DFT results

[r²SCAN] BiFO (P4122): ε_elec from r2SCAN = 3.37
[r²SCAN] rock salt MgSe (Fm-3m): ε_elec from r2SCAN = 5.76 [experiment: electronic permittivity = 5.95 (rock-salt)]